Calculated properties

Within LAK on r2SCAN geometries, an O atom (bonded to 2 Ga and 2 Zn; 3.83 Å from the defect) at an O vacancy with one H 2.4 Å away (charge -1; as H on metal; the missing O was bonded to 1 Ga and 2 Zn; the metals nearest to the vacant site are Ga at 1.4 Å, Zn at 1.6 Å, Zn at 1.7 Å, Ga at 3.3 Å and Ga at 3.4 Å) in amorphous Ga-Zn oxide (Ga:Zn = 1:1) (remark: such values missed their lab check; a learned potential made the glass; metals trap two of the electrons) is found to have a quadrupole coupling C_Q of ¹⁷O of -2.53 MHz.
An O atom (neighbours In at 1.99 Å (which has 4 O), In at 2.02 Å (5 O), Ga at 2.05 Å (5 O); 2.85 Å from the defect) at an O vacancy (charge +2; the missing O was bonded to 1 In and 2 Ga; nearest metals Ga at 2.4 Å, In at 2.5 Å, Ga at 2.5 Å, In at 3.1 Å and Ga at 3.6 Å) in amorphous In-Ga oxide (In:Ga = 1:2) was studied in HSE06 on r2SCAN geometries (remark: such values missed their lab check; a learned potential made the glass; includes a lasting rearrangement of the glass), where its quadrupole coupling C_Q of ¹⁷O equals 5.54 MHz and its field-gradient asymmetry η equals 0.62.
An O atom (bonded to 2 In and 2 Zn; to 2 In and 1 Zn without the defect; 2.96 Å from the defect) at two interstitial H from a split H2 (charge 0; as one H on metal and a hydroxyl; the metals nearest to either H are Zn at 1.6 Å, Zn at 1.7 Å, In at 2.6 Å, Zn at 2.6 Å and In at 2.6 Å) in non-crystalline In-Zn oxide of metal composition In:Zn = 2:1 was studied in LAK on r2SCAN geometries (remark: such values missed their lab check; a learned potential made the glass), where its quadrupole coupling C_Q of ¹⁷O equals 3.28 MHz.
An O atom (bonded to 3 In; 3.57 Å from the defect) at an O vacancy (charge +2; the missing O was bonded to 3 In and 1 Zn; nearest metals In at 2.2 Å, Zn at 2.2 Å, In at 2.5 Å, In at 2.5 Å and Zn at 3.2 Å) in amorphous In-Zn oxide (In:Zn = 1:2) was studied in HSE06 on r2SCAN geometries (remark: such values missed their lab check; a learned potential made the glass; includes a lasting rearrangement of the glass), where its quadrupole coupling C_Q of ¹⁷O equals 5.20 MHz.
Within HSE06 on r2SCAN geometries, an O atom (bonded to 3 In and 1 Zn at 2.07 to 2.21 Å) in amorphous 3:1:1 indium-gallium-zinc oxide (quenched, defect-free, sample ID 7) (remark: such values missed their lab check; a learned potential made the glass) is found to have a quadrupole coupling C_Q of ¹⁷O of -3.26 MHz.
An O atom (bonded to 1 In and 3 Zn; 3.83 Å from the defect) at interstitial H (charge -1; as a hydroxyl; nearest metals Zn at 2.1 Å, Zn at 2.3 Å, Zn at 2.4 Å, In at 2.5 Å and In at 2.7 Å) in amorphous 2:1:3 indium-gallium-zinc oxide was studied in DFT-r2SCAN (remark: such values missed their lab check; a learned potential made the glass; the structure isn't a minimum in HSE06; metals trap two of the electrons, and in HSE06 such forms are almost never as stable as charge +1; includes a lasting rearrangement of the glass; the sign means little, as η is near 1), where its quadrupole coupling C_Q of ¹⁷O equals -1.57 MHz and its field-gradient asymmetry η equals 0.97.
Within HSE06 on r2SCAN geometries, an O atom (bonded to 1 Ga and 2 Zn; 3.58 Å from the defect) at an O vacancy (charge 0; the missing O was bonded to 4 Zn; nearest metals Zn at 1.5 Å, Zn at 1.6 Å, Zn at 1.9 Å, Zn at 2.2 Å and Zn at 3.1 Å) in non-crystalline Ga-Zn oxide of metal composition Ga:Zn = 1:2 (remark: such values missed their lab check; a learned potential made the glass) is found to have a quadrupole coupling C_Q of ¹⁷O of 5.24 MHz.
An O atom (bonded to 4 In at 2.10 to 2.31 Å) in non-crystalline In-Zn oxide of metal composition In:Zn = 5:1 (quenched, defect-free, sample ID 6) was studied in DFT-r2SCAN (remark: such values missed their lab check; a learned potential made the glass), where its quadrupole coupling C_Q of ¹⁷O equals -2.08 MHz and its field-gradient asymmetry η equals 0.75.
An O atom (bonded to 1 In, 2 Ga and 1 Zn; 3.66 Å from the defect) at interstitial H (charge -1; as H on metal; nearest metals Zn at 1.8 Å, In at 2.0 Å, Zn at 2.6 Å, Ga at 2.8 Å and Ga at 2.9 Å) in amorphous 1:3:2 indium-gallium-zinc oxide was studied in LAK on r2SCAN geometries (remark: such values missed their lab check; a learned potential made the glass; usually not the lowest form at this charge), where its quadrupole coupling C_Q of ¹⁷O equals -2.09 MHz.
Within DFT-r2SCAN, an O atom (bonded to 3 In at 2.03 to 2.12 Å) in non-crystalline In-Ga oxide of metal composition In:Ga = 1:1 (quenched, defect-free, sample ID 5) (remark: such values missed their lab check; a learned potential made the glass) is found to have a quadrupole coupling C_Q of ¹⁷O of 5.59 MHz and a field-gradient asymmetry η of 0.34.
Within HSE06 on r2SCAN geometries, an O atom (bonded to 2 In and 2 Zn; 3.31 Å from the defect) at an O vacancy holding two H (charge +2; as one H on metal and a hydroxyl; the missing O was bonded to 3 In and 1 Zn; nearest metals Zn at 1.7 Å, In at 2.0 Å, In at 2.6 Å, In at 3.0 Å and In at 3.6 Å) in amorphous In-Zn oxide (In:Zn = 1:3) (remark: such values missed their lab check; a learned potential made the glass; the sign means little, as η is near 1) is found to have a quadrupole coupling C_Q of ¹⁷O of -2.56 MHz.
Within LAK on r2SCAN geometries, an O atom (bonded to 2 In and 1 Zn; to 2 In and 2 Zn without the defect; 2.76 Å from the defect) at an O vacancy holding one H (charge -1; as H on metal; the missing O was bonded to 2 In and 1 Zn; nearest metals In at 1.7 Å, Zn at 1.8 Å, In at 2.6 Å, Zn at 2.8 Å and In at 3.0 Å) in non-crystalline In-Zn oxide of metal composition In:Zn = 1:5 (remark: such values missed their lab check; a learned potential made the glass; it may ionize in a larger cell; metals trap two of the electrons, and in HSE06 such forms are almost never as stable as charge +1; the sign means little, as η is near 1) is found to have a quadrupole coupling C_Q of ¹⁷O of 2.15 MHz.
Within HSE06 on r2SCAN geometries, an O atom (bonded to 3 Ga at 1.84 to 2.02 Å) in amorphous In-Ga-Zn oxide (In:Ga:Zn = 1:4:1) (defect-free, quenched sample 3) (remark: such values missed their lab check; a learned potential made the glass) is found to have a quadrupole coupling C_Q of ¹⁷O of 6.42 MHz.
An O atom (bonded to 2 Ga and 1 Zn; to 3 Ga and 1 Zn without the defect; 1.68 Å from the defect) at an O vacancy with two H 2.2 and 4.7 Å away (charge +2; as one H on metal and a hydroxyl; the missing O was bonded to 2 In, 1 Ga and 1 Zn; the metals nearest to the vacant site are Zn at 2.0 Å, Ga at 2.1 Å, In at 2.5 Å, In at 2.9 Å and Ga at 3.2 Å) in amorphous 1:2:1 indium-gallium-zinc oxide was studied in DFT-r2SCAN (remark: such values missed their lab check; a learned potential made the glass), where its quadrupole coupling C_Q of ¹⁷O equals 5.86 MHz and its field-gradient asymmetry η equals 0.65.
An O atom (bonded to 3 In and 1 Ga; 3.99 Å from the defect) at interstitial H (charge +1; as a hydroxyl; nearest metals Ga at 2.2 Å, In at 2.6 Å, In at 2.6 Å, In at 2.7 Å and In at 2.7 Å) in non-crystalline In-Ga oxide of metal composition In:Ga = 3:1 was studied in DFT-r2SCAN (remark: such values missed their lab check; a learned potential made the glass), where its quadrupole coupling C_Q of ¹⁷O equals 2.61 MHz and its field-gradient asymmetry η equals 0.48.
Within LAK on r2SCAN geometries, an O atom (bonded to 1 In and 2 Ga; 2.55 Å from the defect) at an O vacancy with one H 2.8 Å away (charge -1; as H on metal; the missing O was bonded to 3 Ga; the metals nearest to the vacant site are Ga at 1.5 Å, Ga at 1.7 Å, Ga at 2.2 Å, Ga at 3.2 Å and Ga at 3.3 Å) in amorphous In-Ga oxide (In:Ga = 1:5) (remark: such values missed their lab check; a learned potential made the glass; metals trap two of the electrons, and in HSE06 such forms are almost never as stable as charge +1) is found to have a quadrupole coupling C_Q of ¹⁷O of -4.77 MHz.
Within DFT-r2SCAN, an O atom (bonded to 1 Ga and 2 Zn; 3.81 Å from the defect) at interstitial H (charge -1; as a hydroxyl; nearest metals Ga at 2.4 Å, Zn at 2.5 Å, Zn at 2.6 Å, Zn at 2.6 Å and Ga at 2.7 Å) in non-crystalline Ga-Zn oxide of metal composition Ga:Zn = 2:1 (remark: such values missed their lab check; a learned potential made the glass; metals trap two of the electrons; includes a lasting rearrangement of the glass) is found to have a quadrupole coupling C_Q of ¹⁷O of 5.04 MHz and a field-gradient asymmetry η of 0.82.
Within HSE06 on r2SCAN geometries, an O atom (bonded to 3 In and 1 Ga; 3.68 Å from the defect) at an O vacancy holding one H (charge -1; as H on metal; the missing O was bonded to 3 In and 1 Zn; nearest metals Zn at 1.7 Å, In at 1.9 Å, In at 2.0 Å, In at 2.4 Å and Ga at 3.7 Å) in amorphous 2:1:1 indium-gallium-zinc oxide (remark: such values missed their lab check; a learned potential made the glass; it may ionize in a larger cell; metals trap two of the electrons, and in HSE06 such forms are almost never as stable as charge +1) is found to have a quadrupole coupling C_Q of ¹⁷O of -1.97 MHz.
Within HSE06 on r2SCAN geometries, an O atom (bonded to 1 In and 2 Ga; 2.58 Å from the defect) at interstitial H (charge -1; as a hydroxyl; nearest metals Zn at 2.4 Å, Ga at 2.4 Å, Ga at 2.5 Å, Ga at 2.7 Å and In at 2.9 Å) in amorphous 3:2:1 indium-gallium-zinc oxide (remark: such values missed their lab check; a learned potential made the glass; metals trap two of the electrons, and in HSE06 such forms are almost never as stable as charge +1; includes a lasting rearrangement of the glass) is found to have a quadrupole coupling C_Q of ¹⁷O of 3.92 MHz.
Within DFT-r2SCAN, an O atom (bonded to 2 In and 2 Zn; 3.16 Å from the defect) at an O vacancy (charge +2; the missing O was bonded to 2 Ga and 1 Zn; nearest metals Ga at 1.7 Å, Ga at 2.3 Å, Zn at 2.5 Å, Ga at 3.4 Å and Zn at 3.7 Å) in amorphous 2:3:1 indium-gallium-zinc oxide (remark: such values missed their lab check; a learned potential made the glass; includes a lasting rearrangement of the glass) is found to have a quadrupole coupling C_Q of ¹⁷O of 2.41 MHz and a field-gradient asymmetry η of 0.87.
An O atom (bonded to 3 In; 2.89 Å from the defect) at interstitial H (charge -1; as a hydroxyl; nearest metals In at 2.6 Å, In at 2.7 Å, In at 2.7 Å, In at 2.9 Å and In at 3.5 Å) in In2O3 in the amorphous phase was studied in LAK on r2SCAN geometries (remark: such values missed their lab check; a learned potential made the glass; it may ionize in a larger cell; metals trap two of the electrons, and in HSE06 such forms are almost never as stable as charge +1; includes a lasting rearrangement of the glass), where its quadrupole coupling C_Q of ¹⁷O equals 4.92 MHz.
Within LAK on r2SCAN geometries, an O atom (bonded to 2 In and 1 Zn; 3.41 Å from the defect) at an O vacancy holding one H (charge -1; as H on metal; the missing O was bonded to 1 Ga and 2 Zn; nearest metals Zn at 1.4 Å, Ga at 1.8 Å, Zn at 2.0 Å, Zn at 3.4 Å and In at 3.6 Å) in amorphous 1:1:4 indium-gallium-zinc oxide (remark: such values missed their lab check; a learned potential made the glass; it may ionize in a larger cell; metals trap two of the electrons, and in HSE06 such forms are almost never as stable as charge +1) is found to have a quadrupole coupling C_Q of ¹⁷O of 5.47 MHz.
An O atom (bonded to 2 In and 2 Zn at 2.08 to 2.12 Å) in amorphous In-Zn oxide (In:Zn = 1:1) (defect-free, quenched sample 5) was studied in HSE06 on r2SCAN geometries (remark: such values missed their lab check; a learned potential made the glass), where its quadrupole coupling C_Q of ¹⁷O equals 2.67 MHz.
An O atom (bonded to 1 In, 1 Ga and 2 Zn; 3.69 Å from the defect) at interstitial H (charge -1; as H on metal; nearest metals Zn at 1.8 Å, In at 1.8 Å, Zn at 3.2 Å, Ga at 3.4 Å and Ga at 3.7 Å) in amorphous 4:1:1 indium-gallium-zinc oxide was studied in LAK on r2SCAN geometries (remark: such values missed their lab check; a learned potential made the glass; usually not the lowest form at this charge; includes a lasting rearrangement of the glass; the sign means little, as η is near 1), where its quadrupole coupling C_Q of ¹⁷O equals -2.76 MHz.